{"compound": "rhombohedral Ca3Y4S8", "space_group": "R-3m, rhombohedral", "method": "DFT-r2SCAN", "modulus of elasticity in shear [GPa]": 45, "Young's modulus of elasticity [GPa]": 110}
{"compound": "rhombohedral Nb3MnFe8", "space_group": "R3m, rhombohedral", "method": "DFT-r2SCAN", "modulus of elasticity in shear [GPa]": 98, "Young's modulus of elasticity [GPa]": 246}
{"compound": "cubic MgPd6Sb", "space_group": "Fm-3m, cubic", "method": "DFT-r2SCAN", "modulus of elasticity in shear [GPa]": 46, "Young's modulus of elasticity [GPa]": 126}
{"compound": "triclinic TiTaSbO6", "space_group": "P-1, triclinic", "method": "r²SCAN+U", "modulus of elasticity in shear [GPa]": 69, "Young's modulus of elasticity [GPa]": 174}